Q: What does r2SCAN give for the Ti_Al-O_i pair in RuAl in No. 221 (CsCl-type structure, 108-site supercell, separation 1.92 Å, no shared host neighbours, O with 1 Al neighbours)?
A: The change in the relaxation volume on pairing is 0.4 Å³, the largest displacement of a host atom is 0.42 Å, the Bader charge of Ti is 1.48 e, the shortest Ti-Ru distance is 2.49 Å, the displacement of Ti off the lattice site is 0.29 Å and the Bader charge of O is -1.29 e.

Task: estimate the LC-ωPBE-D3(BJ)/SMD//B3LYP-D4 result for the Ge-Ge bond-breaking attack of OH⁻(aq) on the Ge(GeH3)(OH)2-GeH3 cluster model of germanium (2 additional explicit water molecules, 1 M etchant, associative mechanism) (remark: this method missed its lab check).
Answer: Gibbs energy of the product complex relative to the separated reactants (25 °C) -9.5 kJ/mol

Task: estimate the r2SCAN+rVV10 result for one V atom on free-standing monolayer 1H-WSe2 with two neighbouring empty Se columns (remark: this method missed its lab check).
Answer: binding energy (at its deepest site, against the free atom, positive if bound) 4.28 eV, energy relative to the free atom (at the transition state for passing through) -3.21 eV, energy relative to bulk V (at its deepest site) 0.63 eV, energy relative to bulk V (at the transition state for passing through) 1.71 eV, energy relative to an adatom on the pristine sheet (at its deepest site) -2.74 eV and energy relative to an adatom on the pristine sheet (at the transition state for passing through) -1.66 eV

Task: estimate the LDA result for Pca21-phase HfO2 with magnesium on 3.12% of its cation sites, 1.56% of its O sites vacant to compensate and a further 1.56% vacant without compensation (cell and ions relaxed to zero stress, single Hf31MgO62 SQS cell) (remark: not checked against measurements).
Answer: Hill bulk modulus 228 GPa and Hill shear modulus 110 GPa

Task: estimate the r2SCAN+rVV10 result for the band of the up-and-down vibration of H bonded to three Ru (one mode per cell) at the reacting site after the step Me* → CH2* + H* (earlier: Me is adsorbed alone) on uncovered (0001) face of ruthenium (1.0 nm² surface cell) (remark: such values missed their lab check in r2SCAN+rVV10; the product may have lower forms).
Answer: harmonic wavenumber 1199 cm-1 and harmonic wavenumber with D in place of H 850 cm-1

Q: What does r2SCAN-D4//ωB97X-D3(BJ) give for the gas-phase dissociative electron attachment e⁻ + PtHMe(cod) → PtH(cod) + CH3⁻ (cod: 1,5-cyclooctadiene) (remark: not checked against measurements)?
A: The thermochemical threshold energy at 0 K is 3.03 eV.

Task: estimate the RPBE on r2SCAN geometries result for Cd on N's site in TiN in Fm-3m (rich limits set by the pure elements or spontaneous vacancies, ignoring other compounds) (remark: not checked against measurements).
Answer: solution energy (Ti-rich, Cd from bulk Cd) 7.37 eV and solution energy (N-rich, Cd from bulk Cd) 9.14 eV

Q: What does PBE0-D3(BJ)/SMD//B3LYP-D4 with 12 explicit outer waters give for the aqueous equilibrium [Cd(SO4)(H2O)5] + SO4²⁻ ⇌ [Cd(SO4)2(H2O)4]²⁻ + H2O (ligand, in any protonation state: sulfate) (remark: the same calculation in ωB97M-V/SMD missed its lab check; the method's mean absolute error on like measurements is 3.3 log units)?
A: The log10 of the binding constant at 25 °C is -0.3.